Simulation summary

r2SCAN gives MgCu5Au6 in Immm a CIELAB lightness L* of 85, a CIE a* of 5, a b* value of 14 and a chroma in the CIE L*a*b* colour space of 15. r2SCAN gives CaMnNiP2 in I-4m2 (remark: metallic, and in good metals electrons carry most of the heat) a bulk modulus divided by modulus of rigidity of 1.35, a longitudinal acoustic velocity of 5.93 km/s, a transverse sound velocity of 3.62 km/s, a mean sound speed of 4.00 km/s, a θ<sub>D</sub> of 480 K and a minimum lattice thermal conductivity κ<sub>min</sub> of 1.2 W m⁻¹ K⁻¹. r2SCAN predicts that La3In3AlGe2 in P-62m has a Fermi-level DOS projected onto La 5d orbitals (per eV per La atom) of 0.58, a Fermi-level DOS projected onto La 4f orbitals (per eV per La atom) of 0.075, a Fermi-level DOS projected onto In 5s orbitals (per eV per In atom) of 0.062, a Fermi-level DOS projected onto In 5p orbitals (per eV per In atom) of 0.15, a Fermi-level DOS projected onto Al 3p orbitals (per eV per Al atom) of 0.13 and a Fermi-level DOS projected onto Ge 4s orbitals (per eV per Ge atom) of 0.031. r2SCAN predicts that LaNi2Ga4 in Pnma has a D(E<sub>F</sub>) of 0.36 per eV per atom. r2SCAN predicts that ZnOs2O6 in P42/mnm (remark: With all its spins parallel, the crystal lies 93 meV per spin above this order in r2SCAN, which is far less than in the model. So its spins don't follow the model, and none of these values can be relied on) has a mean Os spin magnetic moment including the spin polarization it induces of 1.99 μB. r2SCAN with spin–orbit coupling gives orthorhombic TaFrB<sub>2</sub>O<sub>6</sub> in Pmn2<sub>1</sub> a valence-band spin-splitting energy of 1 meV, a spin splitting Δ<sub>CB</sub> of 15 meV and a spin-splitting coefficient α<sub>CB</sub> of 0.22 eV Å. r2SCAN gives tetragonal Mo<sub>3</sub>VNb<sub>2</sub> in P4/mmm an elastic modulus c<sub>11</sub> of 386 GPa, an elastic modulus c<sub>12</sub> of 147 GPa, an elastic modulus c<sub>13</sub> of 148 GPa, an elastic modulus c<sub>33</sub> of 391 GPa, an elastic modulus c<sub>44</sub> of 43.5 GPa and an elastic modulus c<sub>66</sub> of 46.3 GPa. r2SCAN+U+rVV10 predicts that orthorhombic FeCsBr<sub>4</sub> in Pnma has an electron density-of-states effective mass of 9.6 mₑ, a N<sub>c</sub> at 300 K of 7.5e+20 cm^-3, a separation between the lowest conduction band and the next one of the same spin of 0.00 eV, an effective mass of a hole (m*<sub>h</sub>) of 1.7 mₑ, a density-of-states mass m<sub>d</sub>* for holes of 3.5 mₑ and a valence band effective density of states N<sub>v</sub> at 300 K of 1.6e+20 cm^-3. r2SCAN gives Li2PbGeSe4 in I-42m an energy above hull (E<sub>hull</sub>) of 0.0 meV per atom, a crystal binding energy relative to isolated atoms of 3.35 eV/atom, a D<sub>calc</sub> of 5.27 g/cm^3 and a heat of formation with spin-orbit effects included of -0.819 eV/atom. r2SCAN predicts that trigonal VTiGeC in P-3m1 (remark: metallic, and in good metals electrons carry most of the heat) has a bulk modulus divided by modulus of rigidity of 1.51, a longitudinal acoustic velocity of 7.52 km/s, a transverse sound velocity of 4.46 km/s, a mean sound speed of 4.94 km/s, a θ<sub>D</sub> of 634 K and a minimum lattice thermal conductivity κ<sub>min</sub> of 1.7 W m⁻¹ K⁻¹. r2SCAN+rVV10 gives C5H11NO2 in P21/c an average Bader charge of C of 0.51 e, an average Bader charge of H of 0.11 e, an average Bader charge of O of -1.22 e and an average Bader charge of N of -1.31 e. r2SCAN predicts that rhombohedral PtPd<sub>6</sub>Ge<sub>2</sub> in R-3m has a calculated band gap E<sub>g</sub> of 0.0 eV. r2SCAN predicts that cubic VNa<sub>6</sub>O<sub>5</sub>Br in F-43m has an average Bader charge of Na of 0.86 e, an average Bader charge of V of 2.23 e, an average Bader charge of O of -1.30 e and an average Bader charge of Br of -0.89 e. HSE06 predicts that monoclinic PtY<sub>6</sub>Se<sub>3</sub>S<sub>2</sub> in C2/m has a calculated band gap E<sub>g</sub> of 0.0 eV. r2SCAN+rVV10 gives KMnTe2 in I-4m2 an absolute value of the spin moment μ<sub>S</sub> at the Mn site (SOC included) of 4.13 μB and a total spin mag. moment incl. SO coupling of 4.04 μB per formula unit. r2SCAN gives monoclinic Ag<sub>2</sub>Pt<sub>3</sub> in Cm an ω<sub>p</sub> of 4.86 eV, an RMS Fermi velocity of 4.02 ×10⁵ m/s, a ρ<sub>0λ</sub> product of 10.1 ×10⁻¹⁶ Ω m², an ω<sub>p</sub>,min of 3.00 eV, a largest principal plasma frequency of 6.39 eV and an electrical resistivity times electron mean free path (ρ·λ) for transport along the best axis of 6.00 ×10⁻¹⁶ Ω m².